Computed values

Crystal, Symmetry, System, Method, Remark, Result
non-crystalline In–Ga–Zn oxide with [In]:[Ga]:[Zn] = 2:3:1, -, "O atom (bonded to 1 In and 3 Ga; 3.21 Å from the defect) at an O vacancy (charge 0; the missing O was bonded to 1 In, 2 Ga and 1 Zn; nearest metals In at 1.6 Å, Ga at 1.7 Å, Ga at 2.3 Å, Zn at 2.8 Å and Ga at 3.4 Å)", LAK on r2SCAN geometries, such values missed their lab check; a learned potential made the glass, ¹⁷O quadrupolar coupling constant C_Q 2.38 MHz
tetragonal (P42/nmc) HfO2 doped with 6.25 at.% Sn (cation basis), -, "clamped to the polar phase's (111) plane at -2% biaxial strain, in its own lowest orientation, one quasi-random Hf30Sn2O64 cell", HSE06 on r2SCAN+rVV10 geometries, "not checked against measurements; the tetragonal cell is distorted, and is tetragonal only on average", "shift of the highest occupied level from its position in the polar Pca2_1 film, using anion alignment -0.11 eV; conduction-band offset relative to the polar Pca21 film (anion-aligned) -0.21 eV"
bare ruthenium (0001) substrate, -, "band of the umbrella of CH3 bonded to three Ru (one mode per cell) at the reacting site after the step NMe2* → NMe* + CH3* (earlier: NMe2 is adsorbed alone), 1.0 nm² cell", rev-vdW-DF2, such values missed their lab check in r2SCAN+rVV10; the product may have lower forms, wave number (harmonic) 1158 1/cm
gaseous Fe(C6H6)(C4H6), -, name: (benzene)(butadiene)iron, G0W0@ωB97X-D3(BJ)//ωB97X-D3(BJ), not checked against measurements, "binding energy of occupied level 13 counted down from the HOMO, degenerate levels counted once 15.2 eV; binding energy of occupied level 14 counted down from the HOMO, degenerate levels counted once 16.1 eV; binding energy of occupied level 15 counted down from the HOMO, degenerate levels counted once 16.2 eV; binding energy of occupied level 16 counted down from the HOMO, degenerate levels counted once 16.9 eV; binding energy of occupied level 17 counted down from the HOMO, degenerate levels counted once 18.0 eV; binding energy of occupied level 18 counted down from the HOMO, degenerate levels counted once 19.7 eV"
TiC (titanium carbide), "Fm-3m, no. 225", "Fe diffusion by exchange with a vacancy, on C's site, paired with a vacancy of C", PBEsol on r2SCAN geometries, -, Fe magnetic moment at the saddle point 0 Bohr magnetons
Si0.5Ge0.5(100) p(2×2) buckled-dimer surface with 6.5 H atoms nm⁻² adsorbed on the initially clean surface, -, 1.23 nm² cell, HSE06//r2SCAN+rVV10, one random arrangement of the alloy; r2SCAN+rVV10 missed its lab check on level shifts, valence band maximum of the slab's upper half relative to vacuum -5.25 eV; LUMO level of the upper half of the slab relative to vacuum -3.40 eV
"W_5 on hydroxylated monoclinic HfO2(-111), terminal OH density 2.3 nm⁻², bridging OH density 2.3 nm⁻²", -, unreacted with the surface, rev-vdW-DF2, the same calculation in r2SCAN+rVV10 missed its lab check; rests on an intact structure that is metastable against reacting with the surface; the flat form isn't level, E_upright/heaped − E_flat -2.48 eV
the reaction CH4* → CH3* + H* on Si-terminated NbSi2(10-12) precovered with 15.6 Si per nm², -, 1.53 nm² cell, rev-vdW-DF2, the layer has a lower arrangement that the search missed; the layer is metastable, "C-H bond length in the transition state (breaking bond) 1.44 Å; magnitude of the imaginary frequency at the transition state in the rigid-slab approximation 1266 1/cm; q_Bader(ads) at the TS -0.31 e; ZPE correction to Ea,fwd -0.15 eV"
"bare Ge(100), with buckled dimers (p(2×2))", -, "C atom (bonded to 3 H and C; one of 2 alike) of intact adsorbed acetone, coverage 0.78 per nm²", PBEsol ΔSCF on r2SCAN+rVV10 geometries, not checked against measurements, C 1s XPS binding-energy shift relative to C bonded to 3 H and C in gaseous 2-propanone -2.05 eV
α-cristobalite SiO2(101) with 4.9 single silanols per nm², -, "band of the rock of CH3 bonded to N (the 3rd highest in wavenumber of 3 such; 3 modes per cell) at the reacting site after the step O-Mo(NMe2)3* → O-MoH(NMe2)2* + MeN=CH2 (earlier: Mo(NMe2)4 binds at O-H and loses NMe2 as HNMe2), 1.6 nm² cell", r2SCAN+rVV10, not checked against measurements; the product may have lower forms, surface-normal component of the infrared intensity per cell 7.6 km/mol
a-GaZnO (Ga:Zn = 1:2), -, "Ga atom (bonded to 4 O at 1.82 to 1.89 Å), defect-free, quenched sample 4", DFT (r2SCAN), "such values missed their lab check; a learned potential made the glass; the sign means little, as η is near 1", ⁷¹Ga quadrupole coupling C_Q (eQV_zz/h) -12.8 MHz; EFG asymmetry parameter η 0.99
amorphous InGaZnO4 of low density (4.75 g/cm³), -, "O atom (neighbours Ga at 1.83 Å (which has 4 O), Zn at 2.03 Å (4 O), In at 2.17 Å (5 O)), defect-free, quenched sample 7, 1 eV broadening, energy scale calibrated to ZnO's measured peak", LAK with a full core hole on r2SCAN geometries, such values missed their lab check; a learned potential made the glass, O K-edge absorption threshold (taken at a cross-section of 0.25 Mb) 531.77 eV; center of gravity of the O K-edge absorption from 528 to 548 eV 538.47 eV; photon energy at the only peak of the oxygen K-edge X-ray absorption spectrum 533.8 eV
an extra O atom in amorphous Ru50Ti50, -, "in one cell, at the highest saddle of the easiest endless path, with nearby atoms Ti 1.92, Ti 2.00, Ti 2.02, Ru 2.11, Ru 2.19 Å away, without zero-point energy", DFT (r2SCAN), not checked against measurements; for H in metallic glasses such barriers are mostly above the measured ones; a learned potential made the glass, "permeation activation energy (per atom, referenced to gas-phase triplet O2) -2.40 eV; diffusion energy barrier 1.77 eV"
corundum (alumina), -, "substitutional Mg impurity at the Al site adjacent to a substitutional N impurity at the O site, charge 0, spin 1, about C1 symmetry, nucleus: O with 4 Al at 1.86 to 1.99 Å, 2.58 Å from the atom with the most spin", r2SCAN on HSE06 geometries, -, e²qQ/h for ¹⁷O 1.78 MHz; local spin population from Voronoi analysis 0.060 electrons
an S vacancy with added H near the interface of amorphous HfO2 on monolayer MoS2, -, 1.5 Å into the monolayer MoS2 from interface 1, r2SCAN+rVV10, one site in one model; the passivant doesn't stay bonded at the defect; a broken-symmetry spin state; its depth differs with its charge; not checked against measurements, "binding energy of H relative to a free H atom (positive if bound), charge state 0 before and after binding 3.34 eV"
monoclinic zirconia, -, "substitutional Hf impurity at the Zr site adjacent to a substitutional Mg impurity at the Zr site, charge -1, spin 1/2, about C1 symmetry", hybrid DFT (HSE06), this charge is never the stable one, spin population summed over all Hf atoms -0.01 electrons; spin population summed over all Mg atoms 0.00 electrons; spin population summed over all O atoms 1.03 electrons; spin population summed over all Zr atoms -0.02 electrons
A-type lanthanum oxide, -, "substitutional Mn impurity at the La site, charge -1, spin 5/2, about C3v symmetry, nucleus: Mn with 4 O at 2.08 to 2.15 Å, part of the defect and with the most spin", r2SCAN on HSE06 geometries, -, local spin population from Voronoi analysis 4.593 electrons
wurtzite zinc oxide, -, "substitutional Al impurity at the Zn site adjacent to a substitutional Mg impurity at the Zn site, charge +1, Cs symmetry, local vibrational mode: the 8th highest of 9, in a phonon gap", DFT (r2SCAN), -, proportion of the vibrational mode's kinetic energy localised on the aluminum of the defect 0.22; highest single-atom kinetic energy fraction of the mode among 4 O neighbors at 1.79 Å from the defect Al atom 0.09; mode kinetic energy fraction on O at 1.79 Å from the defect Al atom (2nd highest value among 4 such neighbors) 0.09; proportion of the vibrational mode's kinetic energy localised on the magnesium of the defect 0.06; KE(O)/KE(mode) for O at 1.79 Å from defect Al (3rd highest ratio of 4 such atoms) 0.06; 4th largest fractional contribution to the kinetic energy of the mode among the 4 oxygen atoms 1.79 Å from the defect's aluminum atom 0.06
monoclinic β-Ga2O3 (C2/m) with 1.67% of the Ga atoms replaced by Ce (6.3×10²⁰ cm⁻³), -, "periodic array of neutral dopants, site beside 6 O, at the undoped r2SCAN lattice, no spin-orbit coupling", TASK on r2SCAN geometries, "the same calculation in HSE06 missed its lab check; dopant states pin the Fermi level, so the carrier count is an estimate", optical effective mass along a of the undoped host in the rigid-band approximation at the same electron concentration 0.350 m0; m*_opt along b (rigid-band model of the undoped host at the same electron density) 0.340 m0; m_opt along c* of the pristine host under rigid-band electron doping to the same carrier concentration 0.330 m0
amorphous In-Ga-Zn oxide (In:Ga:Zn = 5:1:3), -, "O atom (bonded to 2 In and 1 Zn at 1.89 to 2.12 Å), defect-free, quenched sample 5", HSE06 on r2SCAN geometries, such values missed their lab check; a learned potential made the glass, ¹⁷O quadrupolar coupling constant C_Q 4.53 MHz
reaction Ni(tmeda)Cl2* → Ni(CH3N(CH2)CH2CH2N(CH3)CH3)Cl2* + H* on Al/Ni-terminated NiAl(110), -, tmeda: tetramethylethylenediamine, harmonic transition-state theory on r2SCAN+rVV10//rev-vdW-DF2, "the same calculation in rev-vdW-DF2 missed its lab check on barriers; may be bound too weakly, as this method favours another spin; the barrier may be too low, as DFT didn't follow the whole path", "log10(k_rev/s⁻¹) at 300 °C, per site at unit coverages -0.7"
substitutional Hf at the Si site 2.6 Å below the Si/Ti-terminated Ti5Si3(0001) surface, -, -, rev-vdW-DF2, this method missed its lab check on pure metals, substitution energy of Hf for Si relative to bulk Hf and bulk Si 3.40 eV; energy change on moving the impurity to this site from an equivalent site 5.1 Å below the surface -0.35 eV
"V_As near the In0.5Ga0.5As/InP(001) interface, with the In0.5Ga0.5As pseudomorphic", -, "6.6 Å into the In0.5Ga0.5As from interface 1, at a site bonded to 2 Ga + 2 In", TASK, one site in one model; not converged with the cell's size; the same calculation in HSE06 missed its lab check, effective correlation energy U for defect charge q = 0 0.00 eV; effective correlation energy U for defect charge q = -1 0.43 eV
HfN (hafnium nitride), "Fm-3m, no. 225", "argon trapped by the nitrogen vacancy, Ar next to 6 Hf and 12 N, including the vacancy's formation, Ar taken from Ar gas, removed N referred to the pure element", DFT (r2SCAN), not checked against measurements, solution energy without ZPE correction 13.34 eV; heat of solution with zero-point correction 13.38 eV
"a single W adatom on Si(100)-(2×1), with one H on each dimer atom", -, -, r2SCAN+rVV10, "this method missed its lab check on metal adatoms; the adatom is metastable, as it's lower once it enters or rearranges the surface; it lies within the top layers, so is no ordinary adatom; it has partly or wholly broken a bond of the surface", Eb of the adatom relative to the free atom (negative = bound) -3.713 eV
a-InZnO (In:Zn = 1:5), -, "O atom (bonded to 4 Zn; 2.92 Å from the defect) at an O vacancy holding one H (charge -1; as H on metal; the missing O was bonded to 1 In and 3 Zn; nearest metals Zn at 1.8 Å, Zn at 2.0 Å, Zn at 2.2 Å, In at 2.7 Å and Zn at 3.0 Å)", HSE06 on r2SCAN geometries, "such values missed their lab check; a learned potential made the glass; it may ionize in a larger cell; metals trap two of the electrons, and in HSE06 such forms are almost never as stable as charge +1; includes a lasting rearrangement of the glass", ¹⁷O quadrupolar coupling constant C_Q 2.69 MHz
HfSiO4, I41/amd, "Ti on Hf's site next to a vacancy of O, charge -1, spin 1/2, about Cs symmetry, nucleus: Ti with 7 O at 2.11 to 2.27 Å, part of the defect and with the most spin", hybrid DFT (HSE06), "transition-metal guests' couplings missed their lab check; much of the isotropic part may be the PAW potential's error; the orbital term is left out, and may be large", principal titanium-47 hyperfine parameter closest to zero 27.9 MHz; ⁴⁷Ti principal hyperfine coupling constant (intermediate in magnitude) 28.8 MHz; largest-magnitude principal value of the ⁴⁷Ti hyperfine tensor 84.1 MHz; core contribution to A_iso(⁴⁷Ti) 64.5 MHz
one H atom on free-standing monolayer 1H-MoS2 with O in place of one S of the upper face, -, -, transition-state theory on rev-vdW-DF2 on r2SCAN+rVV10 geometries, "not checked against measurements; the atom probably desorbs more easily than it passes; rough, by a factor of ten or more; no tunnelling", "log10 of the hopping rate through the sheet in s⁻¹ from the landing site of a guest approaching from above, 25 °C -7.9; log10 of the hopping rate through the sheet in s⁻¹ from the landing site of a guest approaching from above, 400 °C 3.8"
protonolysis reaction Al(CH3)ClF(g) + HF(g) → AlClF2(g) + CH4(g), -, -, PBE0-D3(BJ)//ωB97X-D3(BJ), the same calculation in ωB97M-V missed its lab check on activation energies, enthalpy barrier at 298 K with respect to the free reactants on the singlet potential energy surface -26.6 kJ mol⁻¹
amorphous In-Ga-Zn oxide (In:Ga:Zn = 1:2:1), -, "O atom (bonded to 2 In and 2 Zn; 3.98 Å from the defect) at interstitial H (charge -1; as a hydroxyl; nearest metals Zn at 2.2 Å, Ga at 2.2 Å, In at 2.7 Å, Zn at 2.8 Å and Ga at 3.1 Å)", DFT (r2SCAN), "not checked against measurements; a learned potential made the glass; metals trap two of the electrons, and in HSE06 such forms are almost never as stable as charge +1; without the cell's charged background, about 0.2 eV higher per unit of positive charge; with the core hole its sign may differ", initial-state O 1s binding energy relative to the average for oxygen in the defect-free film 0.16 eV; initial-state chemical shift of the O 1s XPS binding energy from the same atom's defect-free value 0.25 eV
HfZrO4, Pc, "N on O's site next to Sr on Hf's site, polar orthorhombic phase, Hf and Zr in alternate (001) planes, charge 0, spin 1/2, on the O site with 2 Hf and 1 Zr at a mean 2.11 Å, about C1 symmetry, nucleus: Zr with 6 O at 1.99 to 2.26 Å and 1 N at 2.19 Å, 2.19 Å from the atom with the most spin", hybrid DFT (HSE06), -, e²qQ/h (⁹¹Zr) -35.3 MHz; EFG asymmetry parameter η 0.38; local spin population from Voronoi analysis -0.010 electrons; s-orbital spin population in the atom's PAW sphere -0.002 electrons; PAW-sphere p spin population of the atom -0.001 electrons; d-projected spin magnetization within the atom's PAW sphere -0.008 electrons
CoAl (cobalt aluminide), "Pm-3m, no. 221", "under a constant hydrostatic pressure of 8 GPa, in tension along [111], other stresses relaxed, stress and strain counted from the hydrostatic state", DFT-PBEsol, -, σ_true at 1% tensile strain 3.92 GPa; σ_true at 2.5% tensile strain 9.16 GPa; σ_true at 5% tensile strain 16.3 GPa; σ_true at 7.5% tensile strain 22.0 GPa; σ_true at 10% tensile strain 26.3 GPa; σ_true at 12.5% tensile strain 29.5 GPa